DFT results

- tetragonal Ca$_{3}$Mg$_{2}$Se$_{5}$ in I-4, tetragonal: r2SCAN+rVV10 volume per atom 23.6 Å³ per atom
- tetragonal Ac$_{2}$O$_{2}$Te in I4/mmm, tetragonal: r2SCAN+rVV10 volume per atom 24.3 Å³ per atom
- monoclinic Ca$_{4}$GePd$_{4}$Sb in C2/m, monoclinic: r²SCAN volume per atom 21.9 Å³ per atom
- orthorhombic Al$_{3}$Cu$_{4}$Te$_{7}$ in Cmc2$_{1}$, orthorhombic: r²SCAN volume per atom 27.0 Å³ per atom
- tetragonal Ru$_{3}$Y$_{5}$ in I4/mcm, tetragonal: r²SCAN volume per atom 23.6 Å³ per atom
- NiZn2 in Cmcm: r²SCAN volume per atom 12.2 Å³ per atom
- hexagonal C$_{3}$Nb$_{2}$Si$_{2}$Ta$_{2}$ in P6$_{3}$/mmc, hexagonal: r²SCAN volume per atom 13.2 Å³ per atom
- rhombohedral Al$_{4}$CdP$_{4}$Se in R3m, rhombohedral: r²SCAN volume per atom 21.8 Å³ per atom
- monoclinic C$_{7}$Sc$_{2}$Ti$_{6}$ in C2/m, monoclinic: revTPSS volume per atom 11.3 Å³ per atom
- triclinic BrCl$_{4}$IK$_{2}$PbSn in P-1, triclinic: r2SCAN+rVV10 volume per atom 33.1 Å³ per atom
- rhombohedral F$_{24}$Rb$_{14}$Si$_{4}$Te$_{3}$ in R3, rhombohedral: r²SCAN volume per atom 23.6 Å³ per atom
- monoclinic Cr$_{3}$Se$_{2}$Te$_{2}$ in C2/m, monoclinic: r²SCAN volume per atom 22.9 Å³ per atom